{"compound": "Mg4NbPd5", "space_group": "P4/mmm", "system": "(110) surface, 8.3 Å film", "method": "r2SCAN+rVV10", "D(E) averaged from about 0.2 eV below to about 0.2 eV above E_F [states/eV per atom]": 0.514}